Ni2Pt3Ti4 (space group C2/m) / r²SCAN / D(EF) with spin-orbit interaction 0.79 per eV per atom / cohesive energy Ec including the spin-orbit interaction 5.53 eV per atom
Cs2F6NaV (space group C2/m) / HSE06 / maximum absolute site-projected moment within V spheres 1.56 μ_B